Simulation summary

Task: estimate the r²SCAN+U result for LiCoFeF6 (space group P321).
Answer: formation energy per atom -2.65 eV/atom

Q: What does r²SCAN+U give for Ba3VO3(BO3) (space group P21)?
A: The net magnetization is 0.00 μB per atom.

Task: estimate the DFT-HSE06 result for Tl3InF6 (space group Fm-3m).
Answer: calculated band gap 3.90 eV

Task: estimate the DFT-r2SCAN result for Nb2Co7 (space group Fmmm).
Answer: net magnetization 1.09 μB per atom

Q: What does DFT-PBE give for SmRuSi (space group P4/nmm)?
A: The shear modulus G is 51 GPa and the Young's modulus is 128 GPa.

Task: estimate the DFT-PBE result for K3Au2 (space group Pnma).
Answer: calculated band gap 0.00 eV

Task: estimate the G₀W₀@HSE06 result for CoMnFe4O8 (space group F-43m) (start: HSE06).
Answer: G0W0 quasiparticle band gap with an HSE06 starting point 2.49 eV, smallest direct QP gap between same-spin bands from one-shot GW on HSE06 2.61 eV, exchange splitting of the conduction band minimum from G0W0 on top of HSE06 2.08 eV and VBM exchange splitting ΔEex (G₀W₀/HSE06) 0.12 eV

Q: What does DFT-r2SCAN give for Pb3O4 (space group P42/mbc)?
A: The formation energy per atom is -1.17 eV/atom.
Experiment gives Pb3O4 (P42/mbc) a formation enthalpy of -734.7 kJ/mol, or -1.088 eV/atom (tetragonal, 298 K).

Task: estimate the DFT-PBE result for Ge4Te2SeS (space group P1).
Answer: cell volume per atom 25.5 A^3/atom

Task: estimate the r²SCAN+rVV10 result for Sr2C6(CO3)Cl2 (space group Amm2).
Answer: net magnetization 0.00 μB per atom

Q: What does DFT-r2SCAN give for SrCaSi (space group Pnma)?
A: The crystallographic density Dx is 2.85 g/cm3, the decomposition energy ΔEd (compound minus competing phases) is -19 meV per atom and the E_coh per atom is 3.40 eV/atom.

Q: What does DFT-r2SCAN give for ScCoBi (space group F-43m)?
A: The net magnetization is 0.00 μB per atom.

Q: What does DFT-r2SCAN give for CsTiF4 (space group Cmmm) (remark: the magnetic order is undecided)?
A: The net magnetization is 0.00 μB per atom.

Q: What does r²SCAN, from the Fermi surface give for MgPd2Ga (space group Fm-3m)?
A: The direction-averaged plasma frequency is 7.80 eV.

Q: What does DFT-r2SCAN give for GdZnSn2 (space group P4/nmm)?
A: The maximum local moment m_max is 7.14 Bohr magnetons, the magnetic polarization J is 0.00 T, the magnitude of the spin polarisation of the Fermi-level density of states is 0.0 % and the energy gain of the FM state over the most stable alternative spin configuration is -9 meV per magnetic atom.

Task: estimate the r²SCAN+rVV10 result for Rb2HfO3 (space group C2/m).
Answer: crystallographic density Dx 6.64 g/cm3, decomposition energy ΔEd (compound minus competing phases) 85 meV per atom and E_coh per atom 5.48 eV/atom